Within PBEsol, Lu2NiIn2Sn4 (Cmmm) is found to have a bulk modulus K of 73 GPa.
Within r2SCAN, the (21-30) facet of Sc3Ni2In3 (P-62m) (no spin) is found to have a surface energy per unit area of 1.39 J/m^2.
Sc_{i} in Tl2HfO3 (P21/m) was studied in a hydrogen-like model (on r2SCAN+rVV10's band mass) (remark: a hydrogen-like estimate), where its donor level below the CBM (HSE06) equals 0.01 eV and its deepest defect level from the nearest band edge (HSE06) equals 0.09 eV.
Within r2SCAN, TiMoSi (Pnma) is found to have an average volume per atom of 15.1 Å³/atom.
Within r2SCAN+rVV10, Pr4BBr5 (C2/m) is found to have a formation energy from the elements of -1.63 eV per atom.
A neutral N vacancy in ScNbN2 (P63/mmc) was studied in r2SCAN with the RPA's correction, where its RPA-corrected E_f(V_N) equals 4.41 eV.
Within r2SCAN+rVV10, KLaSi(CN2)4 (P21212) is found to have a net spin moment of 0.00 μB per atom.
Within r2SCAN, the (001) facet of Dy2Rh3Si5 (C2/c) is found to have a workfunction of 4.19 eV.
Within PBEsol, BaBi2O6 (P-31m) is found to have a net spin moment of 0.00 μB per atom.
V3AsN (Cmcm) was studied in PBEsol, where its average volume per atom equals 11.6 Å³/atom.
KHoS2 (R-3m) was studied in r2SCAN, averaged at 300 K, over all directions, where its mean hole effective mass m_h* equals 0.86 m₀.
The (101) facet of TiCoB3 (Cmcm) (no spin) was studied in r2SCAN, where its workfunction equals 4.54 eV.
Within r2SCAN, the (010) facet of Ti2TaTl (Cmcm) is found to have a workfunction of 4.68 eV.
Within r2SCAN, CaBe2Ge2 (P4/nmm) is found to have a ρ of 4.27 g/cm³, an energy relative to the most stable decomposition products of 28 meV atom⁻¹, an atomization energy per atom of 3.80 eV per atom and a N(E_F) of 0.14 per eV per atom. Experiment gives it a density of 4.21 g/cm³ (CaBe2Ge2 type, X-ray diffraction).
The (021) facet of Ca7AlRu16O48 (Cm) was studied in r2SCAN, where its surface energy per unit area equals 0.88 J/m^2.
Within r2SCAN+rVV10, the (0001) facet of rucklidgeite (PbBi2Te4) is found to have a valence band maximum below the vacuum level of 5.66 eV.
Within r2SCAN, the (102) facet of HfCuGeAs (P4/nmm) is found to have a workfunction of 4.17 eV.
The (11-21) surface of CrCoAs (P-62m) was studied in r2SCAN (remark: on the CoAs side of (11−21), O next to Cr, H to Co and Cr), where its E_a(H2O* dissociation, r2SCAN) equals 0.54 eV and its r²SCAN transition state energy for dissociative chemisorption of H2O equals -0.194 eV.
Within r2SCAN+rVV10, the (20-1) surface of Cu2HgSnTeSe3 (Cm) is found to have a surface energy per unit area of 0.49 J/m^2.
The (121) facet of Zr3S (P42/n) was studied in r2SCAN+rVV10, where its surface energy per unit area equals 1.77 J/m^2.
In3GeO6 (R-3) was studied in r2SCAN, where its formation energy from the elements equals -1.68 eV per atom.
Within r2SCAN, the (010) surface of Fe14CoGa (Cmmm) is found to have a surface energy per unit area of 2.46 J/m^2.
Within r2SCAN+rVV10, the (100) surface of KSbP2Se6 (P21) is found to have a surface energy per unit area of 0.27 J/m^2.
Within HSE06, ZnSnF6 (R-3) is found to have a computed band-gap energy of 6.36 eV.
Cr7RuN16 (P-6m2) was studied in r2SCAN, where its formation energy from the elements equals -0.21 eV per atom.
The (100) surface of KBaBiWO6 (F-43m) (against: GaAs) was studied in band alignment (HSE06, as a correction to r2SCAN+rVV10) (remark: about 1.9 eV less on a face of like energy; a learned potential puts a cut that couldn't be used 0.07 J/m² lower; the crystal distorts in a learned potential), where its conduction-band discontinuity ΔE_C with respect to GaAs (HSE06 hybrid functional) equals 2.82 eV.
Within r2SCAN, the (103) facet of SmCu6In6 (Immm) is found to have a surface energy per unit area of 1.06 J/m^2.
Within r2SCAN, Co2Al5 (P63/mmc) is found to have a net spin moment of 0.00 μB per atom.
Within RPBE, the (010) facet of Sr3Ru2O7 (Ccce) is found to have a RPBE ΔE_ads(*H) of 0.06 eV, an energy of adsorption of CH3 (GGA-RPBE) of 1.46 eV and a RPBE adsorption energy of H relative to that of CH3 of -1.40 eV.
M'-fergusonite HoTaO4 was studied in an optimally tuned hybrid (remark: 4f levels left out), where its computed band-gap energy equals 6.47 eV.
Within r2SCAN+rVV10, W3Ru5B2 (P4/mbm) is found to have a formation energy from the elements of -0.10 eV per atom.
Within r2SCAN+U, FeCr8Mo7F48 (R-3) is found to have a computed band-gap energy of 1.72 eV.